formula  symmetry  system  theory  result
Pt$_{2}$FeW(110)  P4/mmm, tetragonal  3.8 Å thin film  MACE-MPA-0 (machine-learned potential)  γ$_{surf}$ 2.26 J/m²
MnHf$_{6}$As$_{2}$  P-62m, hexagonal  Si$_{\mathrm{As}}$ defect, 1 out of 6  DFT (PBEsol)  density of states within about 0.4 eV of the Fermi energy 0.838 states/eV per atom; spin polarization near E$_{F}$ -0.09 %; total magnetic moment per cell 2.022 μB; highest spin magnetic moment among all atomic sites 0.563 μB
Zn$_{4}$Y$_{2}$Mg  C2/m, monoclinic  -  GAM  formation energy -0.18 eV/atom
TaVCSe$_{2}$  -  Br$_{\mathrm{Se}}$ defect (next to 3 Ta) in a sheet, 5.56% Br substitution  r2SCAN meta-GGA  thickness d from the bottommost to the topmost atom 5.730 angstrom; average nearest-neighbor distance at the 3-coordinate dopant site 2.705 angstrom; relative change in area per atom 0.377 %